Task: estimate the HISS+SOC result for CaMgZnAl [F-43m] (at a pressure of 1.5 GPa).
Answer: average DOS within approximately ±0.2 eV of the Fermi level 0.257 states/eV per atom and mean carrier speed at the Fermi energy 10.89 10⁵ m/s

Task: estimate the MS-B86bl result for ScCu2In3 [P6/mmm].
Answer: average DOS within approximately ±0.2 eV of the Fermi level 0.358 states/eV per atom

Task: estimate the r2SCAN result for Nb6RhNi [Pm-3].
Answer: average DOS within approximately ±0.2 eV of the Fermi level 0.760 states/eV per atom

Task: estimate the PBEsol result for HfZrIn [P4/nmm].
Answer: average DOS within approximately ±0.2 eV of the Fermi level 0.898 states/eV per atom, arithmetic mean of the Voigt and Reuss shear moduli 33.09 GPa, E_VRH 89.48 GPa, elastic modulus C11 124.0 GPa, elastic modulus C12 97.26 GPa and elastic modulus C13 62.85 GPa

Q: What does r2SCAN give for VRh2Pt [Ama2]?
A: The average DOS within approximately ±0.2 eV of the Fermi level is 0.739 states/eV per atom.

Task: estimate the r2SCAN result for Mo2RuRh3Si2 [I4mm] (uniaxial strain ∥ [110]: -0.8%).
Answer: average DOS within approximately ±0.2 eV of the Fermi level 0.443 states/eV per atom, strain energy 1.187 meV/atom and uniaxial tensile stress (negative in compression) -3.801 GPa

Q: What does HSE06 give for Zr2Ti2PbAs [I4mm]?
A: The average DOS within approximately ±0.2 eV of the Fermi level is 0.556 states/eV per atom.

Q: What does HSE06 give for Nb2VRh [P4/mmm]?
A: The average DOS within approximately ±0.2 eV of the Fermi level is 0.604 states/eV per atom and the mean carrier speed at the Fermi energy is 3.709 10⁵ m/s.